DFT results

We ran PBEsol on the indium scandium nitride InScN2 (P3m1) and found that its volume is 15 Å^3/atom.

We ran PBEsol on the tantalum niobium phosphide TaNbP2 (Imm2) (+3% biaxial strain in the (001) plane, other dimensions held) and found that its elastic strain energy is 42.39 meV atom⁻¹ and its average in-plane stress (σ_xx + σ_yy)/2 (tensile > 0) is 13.91 GPa.

When spinel MgRh2O4 (+1% biaxial strain in the (111) plane) is calculated with PBEsol, the elastic strain energy is 1.598 meV atom⁻¹ and the average in-plane stress (σ_xx + σ_yy)/2 (tensile > 0) is 2.534 GPa.

We ran PBE on the indium gallium arsenide InGaAs2 (P3m1) and found that its volume is 27 Å^3/atom.

We ran PBEsol on TaNbN2 (C2/m) (at 3 GPa) and found that its N(E) within ~0.2 eV of E_F is 0.322 states/eV per atom.

When YScInN3 (P3m1) is calculated with GW (G0W0@PBE), the calculated electronic band gap is 2.0 eV.

When the barium strontium vanadium oxide BaSr4V5O15 (P4/mmm) is calculated with PBE+U, the magnetic moment is 0.2 Bohr magnetons per atom.

We ran r2SCAN on In6NP3Sb2 (P3m1) (-0.8% uniaxial strain along [1-100]) (remark: doubtful: the k-mesh, or the interpolation on it, may be too coarse) and found that its N(E) within ~0.4 eV of E_F is 0.073 states/eV per atom.

We ran optB86b-vdW on W6MoN7 (P-6m2) (+3% biaxial strain in the (11-20) plane, other dimensions held) and found that its calculated electronic band gap is 0.0 eV.

When the gallium aluminum antimonide GaAl4Sb5 (Imm2) (-1% uniaxial strain along [010]) is calculated with PBEsol, the cell parameter a is 4.362 angstrom, the b-axis lattice constant is 21.56 angstrom, the unit cell dimension c is 6.180 angstrom, the ρ_calc is 4.495 g/cm3, the mean nearest-neighbour (NN) spacing is 2.656 angstrom and the minimum first-shell coordination distance d_min of Al is 2.662 angstrom.

When Ti2CO (R-3m) (+2% biaxial strain in the (11-20) plane) is calculated with PBEsol, the out-of-plane strain ε_⊥ for the (11-20) orientation is -1.217 %.

We ran r2SCAN on CuMn3O2F6 (P21/c) and found that its magnetic moment is 1.1 Bohr magnetons per atom.